First-principles data

When a slab model of the orthorhombic Pca21 ZrO₂ (001) surface (free-standing, 6 cation layers) (polar axis c, bare, faces named by its polarization as cut) is calculated with r2SCAN+rVV10 (remark: not checked against measurements; the film left that phase as it relaxed, and what it became depends on the search), the average M–O_4c bond length on the positive polar face is 2.25 Å and the avg. Bader charge of O (CN = 4, +P surface) is -1.38 e.